Computed values

| crystal | system | method | remark | Ga-O bond length (min) [angstrom] | longest Ga–O bond length [angstrom] |
|---|---|---|---|---|---|
| amorphous InGaZnO$_{4}$ surface with OH at an areal density of 6.9 nm⁻² | surface Ga atom (bonded to 5 O; 4.4 Å below the adsorbate-free surface's top heavy atom) beside intact adsorbed AlMe2Cl, coverage = 0.86/nm2 | r2SCAN+rVV10 | one small patch, and a learned potential made the glass; the surface is metastable, as it has a lower form; a bond of the surface opens | 1.86 | 2.05 |